Computed values

Crystal; Symmetry; Functional; Theoretical density [g cm⁻³]; Mean nearest-neighbour distance [Å]; Unit-cell parameter a [Å]; Cell length b [Å]; c-axis length [Å]; ⟨dNN⟩ (Ga site, 8-fold coordination) [Å]
AuGaSSe; Pmm2; PBE+D3(BJ); 7.659; 2.548; 3.998; 4.079; 5.022; 2.716